When SbNbO4 [Cmc21] (-1.6% biaxial strain in the (001) plane) is calculated with PET-MAD-S 1.6+D3(BJ) (machine-learned potential) (remark: without LO-TO splitting), the highest Γ-point phonon frequency is 882 cm^-1. We ran DFT (PBEsol) on Sc3Cu2Zn [#123] ([110] axis strained uniaxially by +1%) and found that its theoretical Eg is 0.00 eV. We ran LAK on MnTiF6 [#225] ([111] axis strained uniaxially by +2%) and found that its maximum local spin moment is 4.615 μ_B. When Cu3PS4 [#31] (biaxial ε∥ = -1%, (010) plane) is calculated with HSE06 hybrid DFT, the theoretical direct gap Eg,dir is 2.442 eV. We ran DFT-LDA on KNaCuAs [#40] and found that its ω_max(Γ) of the simulation cell is 302.4 cm^-1. We ran r2SCAN meta-GGA on Ti2InN [R-3m] and found that its heat of formation is -1.18 eV atom⁻¹. When TaAu3 [#59] is calculated with DFT (PBEsol), the density of states within about 0.2 eV of the Fermi energy is 0.319 states/eV per atom. When La5Au [P4/mmm] is calculated with SevenNet-l3i5 (machine-learned potential), the V/N is 34.3 Å3/atom.